First-principles data

Within RPBE-D3(0) on r²SCAN+rVV10 geometries, one O2 molecule on suspended graphene containing a double vacancy whose 4 edge atoms are replaced by N (remark: r2SCAN+rVV10 missed its lab check on the few such cases measured; one such state, which may not be the lowest) is found to have an energy relative to the free gas (dissociated and chemisorbed) of -0.035 eV.